Computed values

Within r²SCAN+rVV10, the short-circuited Mo(110)/Pca2_1-Hf0.5Zr0.5O2(001)/Mo(110) heterostructure (8 cation planes thick, ordered alloy, bcc Mo strained to fit the film, abrupt single-domain model, polarization counted from cubic fluorite, polarized from bottom to top, with one added H atom in the top electrode, one per 79 Å², neutral cell, planes counted from the interface that the polarization points away from) (remark: not checked against measurements) is found to have a polar cation–anion off-centring along the film normal in cation layer 2 of 0.27 Å, a polar cation–anion off-centring along the film normal in cation layer 3 of 0.28 Å, a polar cation–anion off-centring along the film normal in cation layer 4 of 0.28 Å, a polar cation–anion off-centring along the film normal in cation layer 5 of 0.29 Å, a polar cation–anion off-centring along the film normal in cation layer 6 of 0.29 Å and a polar cation–anion off-centring along the film normal in cation layer 7 of 0.29 Å.
a shorted capacitor of polar (Pca21) Hf0.5Zr0.5O2 (001) between Ti-ended TiN(111) electrodes (8 cation planes thick, ordered alloy, rock-salt TiN strained to fit the film, abrupt single-domain model, polarization counted from cubic fluorite, with Nb in place of all the outermost cations and 1/2 O added for each outermost cation at its top interface, polarized toward the top interface, planes counted from the interface that the polarization points away from) was studied in r²SCAN+rVV10 (remark: not checked against measurements), where its polar cation–anion off-centring along the film normal in cation layer 2 equals 0.29 Å, its polar cation–anion off-centring along the film normal in cation layer 3 equals 0.30 Å, its polar cation–anion off-centring along the film normal in cation layer 4 equals 0.30 Å, its polar cation–anion off-centring along the film normal in cation layer 5 equals 0.30 Å, its polar cation–anion off-centring along the film normal in cation layer 6 equals 0.30 Å and its polar cation–anion off-centring along the film normal in cation layer 7 equals 0.30 Å.